Simulation summary

formula, space group, system, functional, remark, surface energy per unit area [J m⁻²]
Ba₄SbBr₅ (1 1 0) surface, C2/m, 4.7 Å thick, r2SCAN, -, 0.28
Y₂PtAg (1 1 0) surface, P4/mmm, 7.4 Å thick, WC, doubtful: it includes the strain energy of another functional's geometry, 1.24
TiPtPdAu (1 0 0) surface, I4̄m2, 7.9 Å thick, PET-OMat-S (machine-learned potential), -, 1.76
Y₃ScIr₄ (1 1 0) surface, P4/mmm, 4.6 Å thick, HSE06, doubtful: it includes the strain energy of another functional's geometry, 1.46